1. AlNi3Si [Pnma]: DFT (PBE) enthalpy of formation -0.51 eV/atom